- Cs2AgAuS2 [Ama2]: optB88-vdW (remark: doubtful: it includes the strain energy of another functional's geometry) formation energy -0.8 eV/atom
- CdZn$_{7}$S$_{5}$Se$_{3}$ [P3m1, trigonal]: SevenNet-0 (machine-learned potential) formation energy -0.7 eV/atom
- Cd5ZnSSe5 [P3m1]: WC (remark: doubtful: it includes the strain energy of another functional's geometry) formation energy -0.6 eV/atom
- FeCo2Al3 [I4/mmm], I4/mmm order with 67% unlike pairs: DFT-HSE06 (remark: doubtful: it includes the strain energy of another functional's geometry) formation energy -0.3 eV/atom
- Pt$_{6}$GeSi$_{2}$ [Fmmm, orthorhombic]: DFT-r2SCAN formation energy -0.7 eV/atom
- MgMn$_{2}$B$_{2}$ [I4/mmm, tetragonal]: RPA@PBEsol (remark: doubtful: it includes the strain energy of another functional's geometry) formation energy -0.1 eV/atom
- Al2SSeTe [P1, #1], P1 order with 62% unlike pairs: DFT (LDA) (remark: doubtful: it includes the strain energy of another functional's geometry) formation energy -0.7 eV/atom
- Pt$_{4}$S [P-42$_{1}$c, tetragonal]: mBEEF (remark: doubtful: it includes the strain energy of another functional's geometry) formation energy 0.2 eV/atom
- BaAgAsO$_{4}$ [P-42c, tetragonal]: DFT-PBEsol formation energy -1.5 eV/atom
- C$_{16}$H$_{22}$O$_{8}$ [P-1, triclinic]: DFT (LDA) (remark: doubtful: it includes the strain energy of another functional's geometry) formation energy -0.5 eV/atom
- AgH$_{4}$C$_{2}$N$_{3}$O$_{2}$ [P2$_{1}$/c, monoclinic]: HSE06+D3(BJ) (remark: doubtful: it includes the strain energy of another functional's geometry) formation energy -0.4 eV/atom
- Cd$_{5}$ZnSTe$_{5}$ [P3m1, trigonal]: r²SCAN-L (remark: doubtful: it includes the strain energy of another functional's geometry) formation energy -0.5 eV/atom
- Pt$_{5}$Al$_{6}$ [Immm, orthorhombic]: DFT-PBEsol formation energy -0.9 eV/atom
- Hf$_{4}$O [Pm-3m, cubic]: DFT-r2SCAN formation energy -1.2 eV/atom
- PbCl$_{2}$F [I4/mmm, tetragonal]: AM05 formation energy -1.2 eV/atom
- AlB$_{6}$N$_{7}$ [R3, rhombohedral]: DFT-PBEsol formation energy -1.2 eV/atom